Crystal	Symmetry	System	Theory	Remark	Result
TiNbO4	P21/c	-	DFT (PBE)	doubtful	density of states within about 0.4 eV of the Fermi level 0.538 states/eV per atom; largest spin moment on one atom 0.001 μB; spin polarisation near the Fermi level 22.79 %
Ti2WMoSi4	Pmm2	-	PW91	-	density of states within about 0.4 eV of the Fermi level 0.462 states/eV per atom
Hf2CN	P4/mmm	O incorporated on the N sublattice, 1 in 8	DFT (r2SCAN)	-	density of states within about 0.4 eV of the Fermi level 0.214 states/eV per atom
ZrTi2N3	P-3m1	Nb incorporated on the Ti sublattice, 1 in 8	DFT (PBE)	-	density of states within about 0.4 eV of the Fermi level 0.390 states/eV per atom
Zr5CN4	R-3m	-	DFT (PBEsol)	-	density of states within about 0.4 eV of the Fermi level 0.292 states/eV per atom
Ca2NiH4	Cmmm	-	DFT (r2SCAN)	-	density of states within about 0.4 eV of the Fermi level 0.289 states/eV per atom
MoFe2B4	Immm	W incorporated on the Mo sublattice, 1 in 5	DFT (PBEsol)	-	density of states within about 0.4 eV of the Fermi level 0.538 states/eV per atom; spin polarisation near the Fermi level -47.99 %; net spin moment of the cell 6.585 μB; largest spin moment on one atom 0.657 μB
Cu6SnGe	Pmm2	-	AM05	-	density of states within about 0.4 eV of the Fermi level 0.249 states/eV per atom
TaNbC2	P4/mmm	neutral Nb antisite on the Ta site, 32-atom cell	DFT (PBE)	-	density of states within about 0.4 eV of the Fermi level 0.339 states/eV per atom
PtAl3	Pm-3m	-	DFT (PBE)	-	density of states within about 0.4 eV of the Fermi level 0.426 states/eV per atom
Si5C3Ge2	Cm	Bi incorporated on the Si sublattice (site 5 of 5), 1 in 15	r²SCAN+D3(BJ)	-	density of states within about 0.4 eV of the Fermi level 0.128 states/eV per atom
Zr5ScVTe2	Amm2	-	DFT (PBE)	-	density of states within about 0.4 eV of the Fermi level 0.841 states/eV per atom
tungsten mononitride(10-10) slab	P63mc	5.0 Å film	DFT (PBEsol)	doubtful	density of states within about 0.4 eV of the Fermi level 0.805 states/eV per atom
Zr2S3Se	P3m1	-	GFN1-xTB (tight binding)	doubtful: it relaxed to a cell whose proportions differ from the given one's by over 8%	density of states within about 0.4 eV of the Fermi level 0.578 states/eV per atom
A15 V3Ge	Pm-3n	-	RPBE	doubtful: the average over energy may be far from the value at the Fermi level itself, and can even change the other way	density of states within about 0.4 eV of the Fermi level 1.120 states/eV per atom
L12 LaTl3	Pm-3m	-	DFT (r2SCAN)	doubtful	density of states within about 0.4 eV of the Fermi level 0.401 states/eV per atom
Ti2SSe3	P3m1	Ta substituting for Ti (next to 6 Se), 1 in 8	PBE+D3(BJ)	doubtful	density of states within about 0.4 eV of the Fermi level 0.452 states/eV per atom
Zr2Ni	I4/mcm	Cu incorporated on the Ni sublattice, under +1.2% of biaxial strain in the (001) plane, 25% Cu	DFT (PBE)	-	density of states within about 0.4 eV of the Fermi level 1.073 states/eV per atom
theta-Al2Cu	-	Ag incorporated on the Cu sublattice, 1 in 8	DFT (r2SCAN)	-	density of states within about 0.4 eV of the Fermi level 0.328 states/eV per atom
LiMg6MnO8	P4/mmm	-	DFT (PBEsol)	-	density of states within about 0.4 eV of the Fermi level 0.045 states/eV per atom; spin polarisation near the Fermi level 41.81 %; largest spin moment on one atom 3.144 μB
WVS2Se2	P3m1	P incorporated on the S sublattice (next to 3 V), 25% P	DFT (PBEsol)	-	density of states within about 0.4 eV of the Fermi level 0.352 states/eV per atom; spin polarisation near the Fermi level -8.98 %; net spin moment of the cell 0.751 μB; largest spin moment on one atom 0.680 μB
TaNbN	P31m	As incorporated on the N sublattice (site 1 of 2), 1 in 9	DFT (r2SCAN)	-	density of states within about 0.4 eV of the Fermi level 0.413 states/eV per atom
A15 trivanadium silicide	-	Hf incorporated on the vanadium sublattice, 1 in 24	optB88-vdW	-	density of states within about 0.4 eV of the Fermi level 1.249 states/eV per atom
3R-niobium(IV) sulfide	-	Sb incorporated on the Nb sublattice, 25% Sb	DFT (LDA)	-	density of states within about 0.4 eV of the Fermi level 0.483 states/eV per atom